Calculated properties

formula	symmetry	system	functional	change in volume [%]
Ru2NiCuAl2	P4mm	P = 20 GPa	DFT (r2SCAN)	-7.714
PtAu2AgIn2	R3m	P = 1.5 GPa	DFT (r2SCAN)	-1.492
Y4N3	R-3m	P = 4 GPa	DFT (r2SCAN)	-3.204
RbGaHf2O6	P4/mmm	P = 7.5 GPa	DFT (r2SCAN)	-4.200
Sn3Br2I4	P-3m1	P = 4 GPa	r2SCAN+rVV10	-14.07
KTlI2	R-3m	P = 4 GPa	hybrid DFT (HSE06)	-17.88
stannite Cu2HgSiTe4	I-42m	P = 1 GPa	hybrid DFT (HSE06)	-1.816
pre-perovskite PbTiO3	-	P = 20 GPa	DFT (r2SCAN)	-17.43
ordered Cd0.75Zn0.25S	R-3m	P = 8 GPa	DFT (r2SCAN)	-7.474
CS2	P42/mnm	P = 4.5 GPa	HSE06+D3	-34.23
FePd2Ni5	I4/mmm	P = 1.5 GPa	DFT-PBEsol	-0.684
SrAuAl2Ge	I4mm	P = 1.5 GPa	DFT (r2SCAN)	-1.855
Pd9Ni2Au	P4/mmm	at 9 GPa	DFT-PBEsol	-3.942
InAl2C	P63/mmc	P = 6 GPa	DFT (r2SCAN)	-4.841
Ga7P2Bi2Sb3	R3m	P = 8 GPa	DFT (r2SCAN)	-10.57
Ti3GaN2	P63/mmc	at 10 GPa	DFT (r2SCAN)	-4.519
NdRh6Ge4	P-6m2	P = 4 GPa	DFT (r2SCAN)	-1.954
Ag2Cu2O3	I41/amd	at 6 GPa	DFT (r2SCAN)	-4.473
Ir2Ni2Cu2AlGa5	I4mm	P = 8 GPa	DFT (r2SCAN)	-4.035
Cs2NiTeO6	P-3m1	P = 8 GPa	hybrid DFT (HSE06)	-16.00
CsReCl6	R-3m	P = 2 GPa	DFT (r2SCAN)	-10.51
GeMg4O5	I4/mmm	P = 5 GPa	DFT (r2SCAN)	-3.030
SnTaMoS6	P3m1	P = 1.5 GPa	r2SCAN+rVV10	-3.469
Hf3Mo2Se9Te	P3m1	P = 0.5 GPa	r2SCAN+rVV10	-1.428